First-principles data

Formula; Case; Theory; Remark; Average Ga nearest-neighbor distance [Å]; Ga displacement from the substitutional site [Å]; Average first-nearest-neighbor (1NN) distance at the host site prior to substitution [Å]
wz-CdSe (P6_3mc) with 2.78% Ga substitution on the Cd sublattice, 4.9×10²⁰ cm⁻³; neutral dopant in a periodic supercell, lattice parameters fixed at undoped r2SCAN+rVV10 values, 3m site symmetry; r2SCAN; not checked against measurements; 2.468; 0.00; 2.642